Relaxed structures from a DFT study of Cr on Ta's site at the ⟨100⟩ edge dislocation in Ta (Im-3m)

They can include metastable forms and reference structures, such as a clean host or a free molecule. Learned potentials proposed many of the starting structures, and made any amorphous part.

The defect in the perfect supercell (CrTa251), relaxed in PBEsol with the first 46 atoms held:
252
Lattice="22.9729 0 0 11.4865 20.8855 0 0 0 9.2825" pbc="T T T"
Ta 11.487 2.321 0
Ta 11.487 6.962 0
Ta 6.564 9.283 0
Ta 9.846 9.283 0
Ta 13.127 9.283 0
Ta 18.05 11.603 0
Ta 21.332 11.603 0
Ta 24.614 11.603 0
Ta 22.973 13.924 0
Ta 22.973 18.565 0
Ta 11.487 0 2.321
Ta 11.487 4.641 2.321
Ta 9.846 6.962 2.321
Ta 13.127 6.962 2.321
Ta 8.205 9.283 2.321
Ta 11.487 9.283 2.321
Ta 14.768 9.283 2.321
Ta 19.691 11.603 2.321
Ta 22.973 11.603 2.321
Ta 26.255 11.603 2.321
Ta 21.332 13.924 2.321
Ta 24.614 13.924 2.321
Ta 22.973 16.244 2.321
Ta 11.487 2.321 4.641
Ta 11.487 6.962 4.641
Ta 6.564 9.283 4.641
Ta 9.846 9.283 4.641
Ta 13.127 9.283 4.641
Ta 18.05 11.603 4.641
Ta 21.332 11.603 4.641
Ta 24.614 11.603 4.641
Ta 22.973 13.924 4.641
Ta 22.973 18.565 4.641
Ta 11.487 0 6.962
Ta 11.487 4.641 6.962
Ta 9.846 6.962 6.962
Ta 13.127 6.962 6.962
Ta 8.205 9.283 6.962
Ta 11.487 9.283 6.962
Ta 14.768 9.283 6.962
Ta 19.691 11.603 6.962
Ta 22.973 11.603 6.962
Ta 26.255 11.603 6.962
Ta 21.332 13.924 6.962
Ta 24.614 13.924 6.962
Ta 22.973 16.244 6.962
Cr 0.001 0.001 0.001
Ta 3.292 0 0
Ta 6.561 0 0
Ta 9.844 0 0
Ta 13.13 0 0
Ta 16.412 0 0
Ta 19.682 0.001 0
Ta 1.587 2.244 0
Ta 21.386 2.244 0.001
Ta 4.913 2.317 0.001
Ta 8.206 2.32 0.001
Ta 14.769 2.32 0
Ta 18.06 2.318 0
Ta 3.269 4.621 0.001
Ta 6.559 4.638 0
Ta 9.844 4.641 0
Ta 13.13 4.64 0
Ta 16.415 4.637 0
Ta 19.705 4.622 0
Ta 22.973 4.624 -0.001
Ta 4.919 6.957 0
Ta 8.204 6.961 0
Ta 14.77 6.961 0
Ta 18.054 6.957 0.001
Ta 21.333 6.954 0
Ta 24.613 6.954 0
Ta 16.41 9.281 0
Ta 19.692 9.28 0
Ta 22.973 9.28 0
Ta 26.255 9.281 0
Ta 8.206 11.606 0
Ta 11.487 11.606 0.001
Ta 14.769 11.605 0
Ta 27.897 11.605 0
Ta 9.847 13.933 0
Ta 13.128 13.932 0
Ta 16.406 13.929 0
Ta 19.689 13.925 0
Ta 26.256 13.925 0
Ta 29.541 13.93 0.001
Ta 18.045 16.249 0
Ta 21.33 16.245 0
Ta 24.616 16.245 0
Ta 27.901 16.248 0
Ta 11.487 16.262 0.001
Ta 14.755 16.264 0.001
Ta 31.191 16.265 0
Ta 13.075 18.642 0
Ta 16.4 18.568 0
Ta 19.691 18.566 0
Ta 26.255 18.566 0
Ta 29.547 18.569 0
Ta 32.873 18.642 0.001
Ta 1.589 0.001 2.254
Ta 4.911 0 2.324
Ta 8.205 0.001 2.322
Ta 14.768 -0.001 2.322
Ta 18.063 0 2.323
Ta 21.383 0 2.255
Ta 3.268 2.311 2.316
Ta 6.556 2.317 2.32
Ta 9.845 2.322 2.322
Ta 13.13 2.321 2.321
Ta 16.418 2.316 2.319
Ta 19.705 2.311 2.315
Ta 22.972 2.327 2.332
Ta 4.915 4.636 2.318
Ta 8.2 4.64 2.322
Ta 14.774 4.639 2.321
Ta 18.059 4.635 2.319
Ta 21.334 4.636 2.315
Ta 24.612 4.636 2.314
Ta 6.561 6.96 2.32
Ta 16.412 6.959 2.321
Ta 19.693 6.957 2.32
Ta 22.973 6.955 2.321
Ta 26.254 6.958 2.32
Ta 18.051 9.281 2.321
Ta 21.332 9.279 2.32
Ta 24.614 9.279 2.319
Ta 27.896 9.282 2.32
Ta 6.564 11.605 2.321
Ta 9.846 11.607 2.32
Ta 13.128 11.607 2.32
Ta 16.409 11.604 2.321
Ta 8.207 13.929 2.32
Ta 11.487 13.932 2.321
Ta 14.767 13.929 2.32
Ta 18.047 13.927 2.32
Ta 27.899 13.927 2.32
Ta 19.686 16.246 2.321
Ta 26.26 16.247 2.321
Ta 9.848 16.25 2.314
Ta 13.127 16.251 2.315
Ta 16.402 16.251 2.319
Ta 29.545 16.251 2.319
Ta 11.488 18.559 2.334
Ta 14.754 18.575 2.315
Ta 18.043 18.569 2.32
Ta 21.331 18.564 2.322
Ta 24.615 18.564 2.322
Ta 27.904 18.569 2.319
Ta 31.192 18.575 2.316
Ta 0 0 4.641
Ta 3.255 0.003 4.641
Ta 6.556 0.001 4.642
Ta 9.845 0 4.642
Ta 13.129 0 4.641
Ta 16.417 0 4.641
Ta 19.718 -0.002 4.642
Ta 1.638 2.311 4.641
Ta 4.911 2.313 4.641
Ta 8.198 2.319 4.641
Ta 14.775 2.318 4.641
Ta 18.063 2.312 4.641
Ta 21.334 2.311 4.642
Ta 3.274 4.634 4.641
Ta 6.557 4.637 4.642
Ta 9.844 4.64 4.641
Ta 13.13 4.64 4.641
Ta 16.416 4.637 4.641
Ta 19.7 4.633 4.642
Ta 22.973 4.641 4.641
Ta 4.921 6.958 4.641
Ta 8.202 6.96 4.641
Ta 14.771 6.96 4.641
Ta 18.053 6.958 4.642
Ta 21.331 6.965 4.641
Ta 24.615 6.965 4.641
Ta 16.41 9.282 4.642
Ta 19.691 9.282 4.642
Ta 22.974 9.282 4.641
Ta 26.255 9.283 4.641
Ta 8.205 11.604 4.642
Ta 11.486 11.604 4.641
Ta 14.768 11.603 4.641
Ta 27.897 11.604 4.642
Ta 9.845 13.922 4.642
Ta 13.129 13.921 4.642
Ta 16.406 13.928 4.641
Ta 19.688 13.926 4.641
Ta 26.258 13.926 4.641
Ta 29.54 13.929 4.641
Ta 11.488 16.245 4.642
Ta 18.044 16.25 4.641
Ta 21.33 16.246 4.642
Ta 24.616 16.246 4.641
Ta 27.903 16.249 4.641
Ta 14.76 16.253 4.641
Ta 31.187 16.252 4.642
Ta 13.126 18.576 4.642
Ta 16.397 18.574 4.641
Ta 19.685 18.567 4.641
Ta 26.262 18.567 4.641
Ta 29.549 18.573 4.641
Ta 32.823 18.575 4.642
Ta 22.972 2.328 6.95
Ta 1.59 0.001 7.029
Ta 4.912 0.001 6.96
Ta 8.205 0.001 6.96
Ta 14.768 0 6.961
Ta 18.062 0 6.959
Ta 21.385 0 7.029
Ta 3.268 2.311 6.967
Ta 6.556 2.317 6.964
Ta 9.845 2.321 6.961
Ta 13.13 2.321 6.961
Ta 16.417 2.317 6.963
Ta 19.706 2.311 6.968
Ta 4.915 4.635 6.964
Ta 8.2 4.639 6.962
Ta 14.774 4.64 6.962
Ta 18.058 4.635 6.964
Ta 21.333 4.636 6.968
Ta 24.613 4.636 6.968
Ta 6.562 6.959 6.963
Ta 16.412 6.959 6.963
Ta 19.693 6.957 6.963
Ta 22.974 6.955 6.961
Ta 26.254 6.958 6.962
Ta 18.051 9.281 6.962
Ta 21.332 9.279 6.963
Ta 24.614 9.28 6.963
Ta 27.896 9.281 6.962
Ta 6.564 11.605 6.963
Ta 9.847 11.607 6.964
Ta 13.127 11.607 6.963
Ta 16.409 11.604 6.962
Ta 8.207 13.928 6.963
Ta 11.487 13.932 6.962
Ta 14.767 13.929 6.963
Ta 18.047 13.927 6.962
Ta 27.899 13.927 6.963
Ta 19.686 16.247 6.962
Ta 26.26 16.246 6.961
Ta 9.848 16.251 6.969
Ta 13.126 16.251 6.968
Ta 16.401 16.251 6.964
Ta 29.545 16.251 6.964
Ta 11.488 18.56 6.951
Ta 14.755 18.576 6.968
Ta 18.043 18.57 6.963
Ta 21.33 18.565 6.961
Ta 24.615 18.564 6.961
Ta 27.904 18.569 6.963
Ta 31.192 18.576 6.967
